Calculated properties

compound, method, remark, result
H_i (intralayer) in free-standing monolayer 2H-WS2, rev-vdW-DF2, the same atoms are lower as another defect; not checked against measurements, ΔHf(q = 0) vs H2 gas 1.91 eV
Mo interstitial embedded within the layer of free-standing single-layer Janus 2H-MoSSe, r2SCAN+rVV10, the same atoms are lower as another defect; not checked against measurements, formation enthalpy of the neutral defect with respect to bcc Mo 4.44 eV
V substituting for Mo in a free-standing 2H-MoTe2 monolayer, HSE06, a hybrid suits the metal reservoir poorly; not checked against measurements, neutral formation energy with elemental references body-centred cubic vanadium and molybdenum 0.02 eV
Pt-substitutional Ag in freestanding ML 1T-PtS2, r2SCAN+rVV10, not checked against measurements, formation energy when neutral (from fcc Ag and fcc Pt) 2.80 eV
free-standing 2H-MoSe2 monolayer containing O_Se next to V_Se in the opposite Se sublayer, HSE06, not checked against measurements, "E_f(q = 0), O2 gas and solid Se references 1.47 eV"
Se-substitutional P in freestanding ML 1T-HfSe2, HSE06, "depends on the cell's size; a lower bound, as the guest's own compounds aren't counted; not checked against measurements", "formation energy in the neutral charge state in the Hf-rich limit, with P referenced to black P 0.13 eV; formation energy in the neutral charge state in the Se-rich limit, with P referenced to black P 2.45 eV"
an adatom of Cl on free-standing monolayer 2H-MoS2, rev-vdW-DF2, not checked against measurements, ΔHf(q = 0) vs Cl2 gas 0.43 eV
substitutional O at one Se site next to a vacant Se site in the same Se plane of freestanding single-layer 2H-WSe2, r2SCAN+rVV10, "a lower bound, as the guest's own compounds aren't counted; not checked against measurements", "neutral-state formation energy, W-rich, relative to O2 gas for O -0.50 eV; neutral-state formation energy, Se-rich, relative to O2 gas for O 1.12 eV"